NaCaP (space group F-43m), (110) facet, film thickness 4.7 Å by optB88-vdW (remark: doubtful: it includes the strain energy of another functional's geometry) → γ_surf 0.7 J/m^2